First-principles data

hexagonal GaN, Mg_Ga-Ca_Ga pair, charge 0, spin 1, about C1 symmetry, nucleus: Ga with 4 N at 1.92 to 1.95 Å, 1.93 Å from the atom with the most spin by r2SCAN on HSE06 geometries (remark: the isotropic part lacks core polarization; in a test radical the isotropic part was over 25% off the all-electron value) => isotropic ⁶⁹Ga hyperfine coupling a -50.4 MHz, axial ⁶⁹Ga hyperfine coupling b (A∥ = a + 2b) 0.84 MHz